{"formula": "4H-SiC", "sg": "P63mc", "case": "+3.6% shear strain between [1-100] and [0001]", "xc": "GFN1-xTB (tight binding)", "remark": "doubtful", "electron effective mass m* [m₀]": 0.54, "experimental value": "unstrained SiC (4H, P63mc): electron mass = 0.36 m_e (conductivity)"}